| formula | space group | system | functional | calculated smallest direct gap [eV] |
|---|---|---|---|---|
| Ge3Si3N8 | C2 | +2.4% biaxial strain in the (010) plane | GGA-PBE | 2.544 |
| orthorhombic Hf2ZrTiO8 | #25 | - | GW (G0W0 from PBE) | 3.990 |
| ScGaN2 | Pna21 | - | HSE | 4.471 |
| tetragonal SnAl2HfO6 | #123 | 6 GPa | AM05 | 2.178 |